Calculated properties

Compound & Functional & Remark & Segregation energy from its most stable site in bulk Mo (negative if bound) [eV] \\
\hline
Ti diffusion along the Σ17 (530)[001] symmetric tilt grain boundary in bcc Mo & RPBE & the same calculation in r2SCAN missed its lab check & 0.09 \\